Computed values

PBEsol run on ScLaPt2Al2 (P-3m1), at 12 GPa finished: volume = 17.7 Å³ per atom
HSE06 run on La3ZnIn2 (P4/mmm) finished: density of states within about 0.2 eV of the Fermi level = 0.577 states/eV per atom, shear modulus (Hill average) = 28.72 GPa, Young's modulus (Hill average) = 72.04 GPa, elastic constant C11 = 72.44 GPa, elastic constant C12 = 35.01 GPa, elastic constant C13 = 38.97 GPa